First-principles data

orthorhombic HfNb$_{2}$B$_{4}$ in Immm, neutral interstitial O, 35-atom cell, chemical potentials of the pure elements by HSE06 (remark: doubtful: it includes the strain energy of another functional's geometry) → ΔE$_{f}$ 0.25 eV
tetragonal Ti$_{2}$ZnSn in P4/mmm, neutral vacancy on the Zn sublattice, 32-atom cell, chemical potentials of the pure elements by r2SCAN → ΔE$_{f}$ 1.88 eV
LiCrBr4, neutral Cr vacancy in a sheet, 36-atom cell, from the pure elements by LDA (remark: doubtful: it includes the strain energy of another functional's geometry) → ΔE$_{f}$ 4.12 eV
tetragonal CsRbLi$_{2}$Se$_{2}$ in P4mm, neutral vacancy on the Se sublattice (site 1 of 2), 48-atom cell, chemical potentials of the pure elements by HSE06 (remark: doubtful: it includes the strain energy of another functional's geometry) → ΔE$_{f}$ 4.71 eV
triclinic Ca$_{3}$Mg$_{7}$In$_{4}$ in P$\bar{1}$, neutral Ca on the Mg site (next to 2 Ca, 3 In and 5 Mg), 28-atom cell, chemical potentials of the pure elements by SevenNet-l3i5 (machine-learned potential) → ΔE$_{f}$ 0.16 eV
trigonal Hf$_{3}$S$_{4}$Te$_{2}$ in P$\bar{3}$m1, neutral vacancy on the Te sublattice, 36-atom cell, chemical potentials of the pure elements by rVV10 → ΔE$_{f}$ 2.70 eV
tetragonal MgLa$_{2}$Cu$_{3}$Zn$_{4}$ in P$\bar{4}$m2, neutral Cu on the Zn site (site 3 of 3), 30-atom cell, chemical potentials of the pure elements by OFR2 (remark: doubtful: it includes the strain energy of another functional's geometry) → ΔE$_{f}$ 0.30 eV
Cs2Pt2NiSe4 in Fmmm, neutral Ni vacancy, 36-atom cell, from the pure elements by HSE06 (remark: doubtful: it includes the strain energy of another functional's geometry) → ΔE$_{f}$ 2.51 eV
monoclinic Zr$_{3}$Cr$_{2}$N$_{5}$ in C2/m, neutral vacancy on the Cr sublattice, 30-atom cell, chemical potentials of the pure elements by HSE06 (remark: doubtful: it includes the strain energy of another functional's geometry) → ΔE$_{f}$ 0.06 eV
Ga6NP2As3 in C2, neutral H interstitial, 36-atom cell, from the pure elements by LDA (remark: doubtful: it includes the strain energy of another functional's geometry) → ΔE$_{f}$ 0.17 eV
tetragonal TaNi$_{2}$Al$_{3}$ in P4/mmm, neutral Al self-interstitial, 24-atom cell, chemical potentials of the pure elements by SevenNet-0 (machine-learned potential) (remark: doubtful: a label or description may not fit the structure that was computed) → ΔE$_{f}$ 4.21 eV
tetragonal Pd$_{3}$Au$_{4}$Bi in I4/mmm, neutral vacancy on the Bi sublattice, 32-atom cell, chemical potentials of the pure elements by MACE-MPA-0 (machine-learned potential) → ΔE$_{f}$ 1.12 eV
monoclinic RbBeI$_{3}$ in C2/m, neutral vacancy on the Rb sublattice, 30-atom cell, chemical potentials of the pure elements by PBEsol → ΔE$_{f}$ 3.97 eV
tetragonal NbIn in I4/mmm, neutral Nb on the In site, Nb-rich environment, 24 atoms per supercell by r²SCAN+SOC (remark: doubtful: it includes the strain energy of another functional's geometry) → ΔE$_{f}$ 0.90 eV
Mg3InAlN4 in Cc, neutral N vacancy (next to 2 Al and 3 Mg), 36-atom cell, from the pure elements by PBEsol → ΔE$_{f}$ 4.28 eV
trigonal K$_{3}$ScTa$_{2}$O$_{9}$ in P$\bar{3}$m1, neutral vacancy on the O sublattice (next to 1 Sc and 1 Ta), 30-atom cell, chemical potentials of the pure elements by r2SCAN → ΔE$_{f}$ -0.50 eV
hexagonal Sr$_{2}$PdGa$_{3}$ in P$\bar{6}$m2, neutral Ga on the Pd site, 24-atom cell, chemical potentials of the pure elements by r2SCAN → ΔE$_{f}$ 0.34 eV
trigonal Au$_{2}$Cu$_{4}$Sn$_{5}$Bi in P3m1, neutral vacancy on the Sn sublattice (site 3 of 5), 36-atom cell, chemical potentials of the pure elements by PBEsol → ΔE$_{f}$ 1.57 eV
monoclinic RhAu$_{2}$Bi$_{4}$ in C2/m, neutral vacancy on the Au sublattice (next to 6 Bi and 2 Rh), 28-atom cell, chemical potentials of the pure elements by optB88-vdW (remark: doubtful: it includes the strain energy of another functional's geometry) → ΔE$_{f}$ -0.08 eV
tetragonal Sc$_{2}$FeAu in P4/mmm, neutral vacancy on the Sc sublattice, 32-atom cell, chemical potentials of the pure elements by PBEsol → ΔE$_{f}$ 3.20 eV
monoclinic MgScNb$_{2}$N$_{4}$ in P2/m, neutral vacancy on the Sc sublattice, 32-atom cell, chemical potentials of the pure elements by SevenNet-0 (machine-learned potential) → ΔE$_{f}$ 4.19 eV
alpha-Mn$_{2}$O$_{3}$ in Ia$\bar{3}$, neutral vacancy on the Mn sublattice (site 1 of 2), O-rich environment, 40 atoms per supercell by PBEsol → ΔE$_{f}$ -2.32 eV
tetragonal Sr$_{8}$PtBi$_{5}$ in I$\bar{4}$, neutral vacancy on the Bi sublattice (site 1 of 2), 28-atom cell, chemical potentials of the pure elements by HSE06 (remark: doubtful: it includes the strain energy of another functional's geometry) → ΔE$_{f}$ 1.02 eV
monoclinic Cd$_{5}$B$_{3}$O$_{9}$F in Cm, neutral vacancy on the B sublattice (site 2 of 2), 36-atom cell, chemical potentials of the pure elements by PBEsol → ΔE$_{f}$ 7.98 eV